Computed values

Compound  Case  Functional  Remark  Zn 2p3/2 chemical shift referenced to the substrate's own Zn 2p3/2 line [eV]
clean wz-ZnO(10-10) surface  surface Zn atom (bonded to 3 O, and to N of the adsorbate; 0.1 Å below the adsorbate-free surface's top heavy atom) beside the adsorbed product of the step SiH(NMe2)3 → SiH(NMe2)2* + NMe2*, 0.75 nm⁻² coverage  PBEsol ΔSCF on r2SCAN+rVV10 geometries  its lab check passed, but had no case like this; the product may have lower forms  1.02